Calculated properties

rhombohedral lanthanum aluminate, Ca incorporated on the La sublattice next to Mg incorporated on the Al sublattice; HSE (remark: the host may rearrange around Ca_La–Mg_Al(+2); a level of Ca_La–Mg_Al may be missing); E_bind (Fermi level at the valence band maximum, positive = bound): 0.67 eV
α-quartz silica [P3221], Al incorporated on the Si sublattice next to C incorporated on the O sublattice; HSE; E_bind (Al_Si (q = -1) + C_O (q = -1) ⇌ (Al_Si–C_O) (q = -2), positive = bound): -1.38 eV